Computed values

* C2 on O/Mo(110) at an O precoverage of 14.3 atoms/nm², cell cross-section 1.12 nm^2: rev-vdW-DF2 (remark: the surface itself rearranges; the layer rearranges into a higher form than its reference, and a lower one may exist; an adsorbed atom has sunk below the surface; the search may have missed a lower arrangement of the layer) nearest-neighbour C_ads–Mo_surf distance 2.05 Å, C–C bond length in the adsorbate 1.55 Å